Computed values

Crystal & System & Method & Remark & Result \\
\hline
GaN(0001), with OH on three in four of the top Ga atoms and H2O on the rest & Mo(CO)6 adsorbed, 1.05 nm² cell & transition-state theory on r²SCAN+rVV10 & not checked against measurements; the polar slab has an unscreened field; the slab has a lower form & log10 of the first-order rate constant for molecular desorption in s⁻¹ at 150 °C 12.7 \\
bare TiN(100) & tris(methylcyclopentadienyl)yttrium adsorbed on a full inhibitor layer of aniline (bound by aniline → C6H6N* + ½ H2; 4.5 per nm²), 1.78 nm² cell & transition-state theory on r²SCAN+rVV10 & not checked against measurements; with estimated vibrations & log10 of the first-order rate constant for molecular desorption in s⁻¹ at 150 °C 12.9 \\
bare Cu(111) & dimethylbis(methylcyclopentadienyl)hafnium adsorbed on a full inhibitor layer of butanethiol (bound by BuSH → C4H9S* + ½ H2; 6.1 per nm²), 1.48 nm² cell & transition-state theory on optB88-vdW//r²SCAN+rVV10 & not checked against measurements; with estimated vibrations & log10 of the first-order rate constant for molecular desorption in s⁻¹ at 150 °C 11.6; log10 of the first-order rate constant for molecular desorption in s⁻¹ at 250 °C 12.9 \\
Pt (111), bare & HfCl4 adsorbed on a full inhibitor layer of trimethoxy(propyl)silane (bound by Si(nPr)(OMe)3 → SiC6H15O3* + ½ H2; 1.8 per nm²), 1.67 nm² cell & transition-state theory on rev-vdW-DF2//r²SCAN+rVV10 & not checked against measurements; with estimated vibrations & log10 of the first-order rate constant for molecular desorption in s⁻¹ at 150 °C 4.5; log10 of the first-order rate constant for molecular desorption in s⁻¹ at 250 °C 6.9; log10 of the first-order rate constant for molecular desorption in s⁻¹ at 350 °C 8.5 \\
Mo (110), bare & Mo(CO)6 adsorbed on a full inhibitor layer of octylphosphonic acid (bound by OctPO3H2 → PC8H18O3* + ½ H2; 5.9 per nm²), 1.54 nm² cell & transition-state theory on optB88-vdW//r²SCAN+rVV10 & not checked against measurements; with estimated vibrations & log10 of the first-order rate constant for molecular desorption in s⁻¹ at 150 °C 11.9; log10 of the first-order rate constant for molecular desorption in s⁻¹ at 250 °C 12.8 \\
W (110), bare & SiH2I2 adsorbed on a full inhibitor layer of butanethiol (bound by BuSH → C4H9S* + ½ H2; 6.1 per nm²), less one molecule per cell,, 1.48 nm² cell & transition-state theory on optB88-vdW//r²SCAN+rVV10 & not checked against measurements; the reference layer relaxed to a lower form; with estimated vibrations & log10 of the first-order rate constant for molecular desorption in s⁻¹ at 250 °C 12.9 \\
hydroxylated rutile SnO2(110), with 4.7 terminal OH and 4.7 bridging OH per nm² & tricarbonyl(2,3-dimethylbutadiene)ruthenium adsorbed, 1.29 nm² cell & transition-state theory on rev-vdW-DF2//r²SCAN+rVV10 & not checked against measurements; sensitive to the slab's thickness & log10 of the first-order rate constant for molecular desorption in s⁻¹ at 150 °C 12.6 \\
Cu2O(100) with 5.6 bridging OH per nm² (a model of copper's native oxide), carrying the product of O-H* + Mo(NtBu)2(NMe2)2 → O-Mo(NtBu)2(NMe2)* + HNMe2 & H2 adsorbed, 1.43 nm² cell & transition-state theory on r²SCAN+rVV10 & not checked against measurements & log10 of the first-order rate constant for molecular desorption in s⁻¹ at 350 °C 13.1; log10 of the first-order rate constant for molecular desorption in s⁻¹ at 450 °C 13.1 \\
Ru (0001), bare & tricarbonyl(trimethylenemethane)ruthenium adsorbed on a full inhibitor layer of imidazole (bound by imidazole → C3H3N2* + ½ H2; 4.4 per nm²), 1.57 nm² cell & transition-state theory on rev-vdW-DF2//r²SCAN+rVV10 & not checked against measurements; with estimated vibrations & log10 of the first-order rate constant for molecular desorption in s⁻¹ at 150 °C 12.0 \\
amorphous SiO2 surface with an OH density of 4.1 nm⁻² & (cyclopentadienyl)tris(dimethylamido)zirconium adsorbed on a full inhibitor layer of (dimethylamino)trimethylsilane (bound by SiMe3(NMe2) + H* → SiC3H9* + C2H7N; 2.8 per nm²), less one molecule per cell,, 1.45 nm² cell & transition-state theory on rev-vdW-DF2//r²SCAN+rVV10 & not checked against measurements; one patch of a glass that a learned potential made; the slab has a lower form; with estimated vibrations & log10 of the first-order rate constant for molecular desorption in s⁻¹ at 150 °C 12.0 \\
amorphous Al2O3 surface with an OH density of 7.2 nm⁻² & MoCl5 adsorbed on a full inhibitor layer of octylphosphonic acid (bound by OctPO3H2 → OctPO3H2*; 4.5 per nm²), 1.11 nm² cell & transition-state theory on HSE06-D3(BJ)//r²SCAN+rVV10 & not checked against measurements; one patch of a glass that a learned potential made; the reference layer relaxed to a lower form; the slab has a lower form; with estimated vibrations & log10 of the first-order rate constant for molecular desorption in s⁻¹ at 250 °C 13.0 \\
wurtzite CoO(0001) with 5.7 bridging OH per nm² (a model of native cobalt oxide) & H2 adsorbed on a full inhibitor layer of 3-hexyne (bound by hexyne + H* → C6H11*; 2.8 per nm²), 1.40 nm² cell & transition-state theory on HSE06-D3(BJ)//r²SCAN+rVV10 & r2SCAN+rVV10 missed its lab check on layers' densities and losses & log10 of the first-order rate constant for molecular desorption in s⁻¹ at 150 °C 11.4; log10 of the first-order rate constant for molecular desorption in s⁻¹ at 250 °C 11.4; log10 of the first-order rate constant for molecular desorption in s⁻¹ at 350 °C 11.3; log10 of the first-order rate constant for molecular desorption in s⁻¹ at 450 °C 11.3 \\
amorphous HfO2 surface with an OH density of 6.7 nm⁻² & HfCl4 adsorbed on a full inhibitor layer of pinacolborane (bound by HBpin + H* → BC6H12O2* + H2; 3.3 per nm²), 1.19 nm² cell & transition-state theory on optB88-vdW//r²SCAN+rVV10 & not checked against measurements; one patch of a glass that a learned potential made; with estimated vibrations & log10 of the first-order rate constant for molecular desorption in s⁻¹ at 150 °C 10.8; log10 of the first-order rate constant for molecular desorption in s⁻¹ at 250 °C 11.9; log10 of the first-order rate constant for molecular desorption in s⁻¹ at 350 °C 12.6 \\
β-Si3N4(0001) with 6.0 Si-H and 6.0 NH per nm² & tricarbonyl(2,3-dimethylbutadiene)ruthenium adsorbed, 1.50 nm² cell & transition-state theory on rev-vdW-DF2//r²SCAN+rVV10 & not checked against measurements & log10 of the first-order rate constant for molecular desorption in s⁻¹ at 150 °C 12.9 \\
H/Ge(100)-(2×1) at one H per dimer atom & AsH3 adsorbed, 1.28 nm² cell & transition-state theory on HSE06-D3(BJ)//r²SCAN+rVV10 & not checked against measurements & log10 of the first-order rate constant for molecular desorption in s⁻¹ at 150 °C 11.4; log10 of the first-order rate constant for molecular desorption in s⁻¹ at 250 °C 12.0; log10 of the first-order rate constant for molecular desorption in s⁻¹ at 350 °C 12.4; log10 of the first-order rate constant for molecular desorption in s⁻¹ at 450 °C 12.6 \\
H-passivated 4H-SiC(0001) with one H atom per top-layer Si & methoxo(methyl)bis(methylcyclopentadienyl)hafnium adsorbed, 0.98 nm² cell & transition-state theory on rev-vdW-DF2//r²SCAN+rVV10 & not checked against measurements; on the hexagonally stacked one of this polytype's two terraces & log10 of the first-order rate constant for molecular desorption in s⁻¹ at 150 °C 12.1 \\
hydroxylated m-ZrO2(-111) surface (4.5 bridging OH/nm²) & tetrakis(dimethylamido)zirconium adsorbed on a full inhibitor layer of acetylacetone (enol) (bound by Hacac + OH* → C5H7O2* + H2O; 3.0 per nm²), 1.33 nm² cell & transition-state theory on ωB97M-V//r²SCAN+rVV10 & not checked against measurements; with estimated vibrations & log10 of the first-order rate constant for molecular desorption in s⁻¹ at 150 °C 11.3; log10 of the first-order rate constant for molecular desorption in s⁻¹ at 250 °C 12.8 \\